Calculated properties

Within r2SCAN, an O atom (bonded to 2 Ga and 1 Zn; 3.04 Å from the defect) at an O vacancy (charge 0; the missing O was bonded to 1 In, 2 Ga and 1 Zn; nearest metals Ga at 1.5 Å, Zn at 1.8 Å, In at 2.3 Å, Ga at 2.8 Å and Zn at 3.1 Å) in amorphous 1:4:1 indium-gallium-zinc oxide (remark: such values missed their lab check; a learned potential made the glass) is found to have a nuclear quadrupole coupling constant C_Q of ¹⁷O of 5.42 MHz and a quadrupolar asymmetry parameter η<sub>Q</sub> of 0.46.
Within PBEsol on HSE06 geometries, the Ca-Ge pair (Ca<sub>Ga</sub>–Ge<sub>Ga</sub>) in wurtzite gallium mononitride (charge +1, spin 1/2, about C1 symmetry, nucleus: Ga with 4 N at 1.92 to 1.96 Å, 1.96 Å from the atom with the most spin, the higher in isotropic coupling's size of 2 such) is found to have a nuclear quadrupole coupling constant (NQCC) of gallium-69 of 13.0 MHz and a Voronoi spin population of the atom of -0.002 electrons.
Within PBEsol on HSE06 geometries, the Si-Si pair (Si<sub>Hf</sub>–Si<sub>Hf</sub>) in o-hafnium(IV) oxide (Pca2<sub>1</sub>) (charge +1, spin 1/2, about C1 symmetry, nucleus: Si with 5 O at 1.69 to 1.81 Å, part of the defect, 1.81 Å from the atom with the most spin) (remark: a lower, rearranged state exists; the electron may be partly the host's own; the isotropic part lacks core polarization) is found to have a Si-29 contact hyperfine constant of 26.3 MHz and an anisotropic part b of the silicon-29 hyperfine interaction (where A∥ = a + 2b) of -0.35 MHz.
Within r²SCAN molecular dynamics, one impact of a neutral 25 eV Ar atom on β-Si<sub>3</sub>N<sub>4</sub> (0001) face with 6.0 F/nm² plus 6.0 NH/nm² (polar angle 0°, aim 0.1 Å from highest Si, trajectory clearing F at 1.1 Å above the top by 0.93 Å and Si at 0.1 Å below the top by 0.10 Å, T<sub>slab</sub> = 0 K) (remark: one trajectory, not a mean) is found to have a maximum recoil energy E<sub>r</sub>,max of N slab atoms of 1.18 eV, a maximum recoil energy E<sub>r</sub>,max of H slab atoms of 0.33 eV and a maximum recoil energy E<sub>r</sub>,max of F slab atoms of 9.37 eV.
Within PBEsol, Mg-Zr co-doped h-BN-like AlN (16.7% Mg, 16.7% Zr of cation sites), constrained to be planar (in-plane lattice fixed to that of wurtzite (0001) at +1% biaxial strain, one Al<sub>32</sub>Mg<sub>8</sub>Zr<sub>8</sub>N<sub>48</sub> special quasirandom structure) (remark: not checked against measurements) is found to have an energy difference from the wurtzite film, E − E<sub>film</sub>(wurtzite) of 159.7 meV per formula unit.
Ti on Y's site in cubic Y2O3 (Ia-3) (on the Y site with 6 O neighbours at a mean 2.28 Å, net spin 1 μB at charge 0 and 2 μB at charge -1) was studied in HISS (remark: this method missed its lab check), where its charge-state transition level (0/-) referenced to the VBM equals 5.75 eV and its charge-state transition level (0/-) under the CBM equals 0.67 eV.
the vapor-phase conversion of IrCl(CO)<sub>2</sub> and N<sub>2</sub>O to IrOCl(CO)<sub>2</sub> and N<sub>2</sub> via oxygen transfer was studied in ωB97X-D3(BJ), where its ΔS‡(298 K, 1 bar) relative to separated reactants on the singlet surface equals -136.6 J/(mol K) and its zero-point energy correction to the activation enthalpy from separated reactants (singlet pathway) equals -6.1 kJ mol⁻¹.
the gas-phase formation of GaH<sub>3</sub> and SiH<sub>3</sub>CH<sub>2</sub>CH<sub>3</sub> from GaH<sub>2</sub>(C<sub>2</sub>H<sub>5</sub>) and SiH<sub>4</sub> via ligand exchange was studied in CCSD(T)//ωB97X-D3(BJ) (remark: not checked against measurements; its basis overbinds saddles with such heavy atoms, so the barrier is probably too low), where its activation enthalpy at 298 K relative to the separated reactants on the singlet surface equals 108.2 kJ mol⁻¹.
The reaction In-O + H2S → In-SH + H-O of one molecule with one In-O bond in In<sub>2</sub>O<sub>3</sub> (amorphous) (at one 2.36 Å bond picked for a low transition state, with the attacked In bonded to 6 O, and the leaving O to 4 In at angles of 93°, 93° and 134° to the bond, before the molecule comes) was studied in r²SCAN+rVV10 (remark: a learned potential made the glass), where its QTAIM charge of the attacked In center equals 1.94 e and its net Bader charge on the departing O equals -1.28 e.
SiI<sub>3</sub>OH(ads) → SiI<sub>3</sub>(ads) + OH(ads) on Mo<sub>5</sub>Si<sub>3</sub>(110) with Si termination was studied in r²SCAN+rVV10//rev-vdW-DF2 (remark: the same calculation in rev-vdW-DF2 missed its lab check; the path may rise further; only an estimate, as no saddle converged), where its E<sub>TS</sub> − E(gas-phase reactant) equals -0.78 eV.
An O atom (bonded to 3 In and 1 Ga at 1.88 to 2.53 Å) in amorphous 3:2:1 indium-gallium-zinc oxide (defect-free quenched configuration #4) was studied in LAK on r²SCAN geometries (remark: such values missed their lab check; a learned potential made the glass), where its nuclear quadrupole coupling constant C_Q of ¹⁷O equals 2.00 MHz.
Within rev-vdW-DF2, the band of the S-H stretch of weakly hydrogen-bonded SH2 bonded to Zn (the highest in wavenumber of 4 such; one mode per cell) on H<sub>2</sub>S/zb-ZnS(110) (one molecule per top-layer Zn, 1/3 dissociated into SH and H) (supercell cross-section 1.2 nm²) is found to have an average length of the stretching bonds of 1.376 Å.
Within RPBE//rev-vdW-DF2, CH<sub>3</sub>N(C)CHCH(O)N(CH<sub>2</sub>)CH<sub>3</sub>* → CH<sub>3</sub>N(C)CHCH(O)N(CH)CH<sub>3</sub>* + H* on Co(0001) (remark: not checked against measurements) is found to have a reaction energy relative to isolated adsorbed species, without coadsorbate interactions of -0.14 eV.
the second transition state in the aqueous cleavage of the Si-Si bond of Si(OSiH3)(SiH3)2-SiH3 (a cluster model of silicon under its native oxide) by OH⁻ (3 further explicit waters, etchant at 1 mol/L, associative path; at this point: Si-Si breaks) was studied in ωB97M-V/SMD//B3LYP-D4, where its Wiberg bond order between the central Si and the leaving Si equals 0.06 and its IAO-derived partial atomic charge on the Si being displaced equals -0.28 e.
Within optB88-vdW//rev-vdW-DF2, the reaction N2H4* → 2 NH2* on Mo(321) precovered with 1.2 PhEt per nm² (1.67 nm² cell, PhEt: ethylbenzene) (remark: not checked against measurements) is found to have a reaction energy relative to isolated adsorbed species, without coadsorbate interactions of -3.57 eV.
the gas-phase abstraction Ta(CH3)3Cl2 + Cl → Ta(CH2)(CH3)2Cl2 + HCl was studied in ωB97X-D3(BJ), where its Hirshfeld partial charge on the Ta atom of the first product equals 0.65 e, its Cl-H distance (new bond, second product) equals 1.28 Å, its second-product Mayer bond order for the newly created Cl–H bond equals 0.99 and its Hirshfeld charge of the chlorine atom in the second product equals -0.13 e.